Crystal; System; Functional; Remark; Result
a-BN (sp²); reaction B-N + H2S → B-SH + H-N of one molecule with one B-N bond, at one 1.48 Å bond picked for a low transition state and for a low product, with the attacked B bonded to 3 N, and the leaving N to 3 B at angles of 102° and 143° to the bond, at the transition state; r2SCAN+rVV10; "the glass is a bond-switching model; the highest of 2 saddles"; "imaginary-mode wavenumber with the rest of the host held rigid 43 cm^-1; d(B–N) between the attacked and leaving atoms 1.94 Å; d(B–S) between the attacked atom and the S from the molecule 2.03 Å; r(S_mol···H_transferred) 1.37 Å; N(leaving)–H(transferred) distance 2.89 Å"
non-crystalline SiOₓ of composition x = 1.75 (Si40O70 cell); reaction Si-Si + NH3 → Si-NH2 + H-Si of one molecule with one Si-Si bond, at one 2.37 Å bond picked for a low transition state, with the attacked Si bonded to 2 O and 2 Si, and the leaving Si to 3 O and 1 Si at angles of 103°, 112° and 117° to the bond, at the transition state; r2SCAN+rVV10; "the glass is a bond-switching model; other bonds change too"; "imaginary-mode wavenumber with the rest of the host held rigid 1151 cm^-1; d(Si_attacked–Si_leaving) 2.67 Å; d(Si–N) between the attacked atom and the N from the molecule 1.89 Å; r(N_mol···H_transferred) 1.47 Å; Si(leaving)–H(transferred) distance 1.68 Å"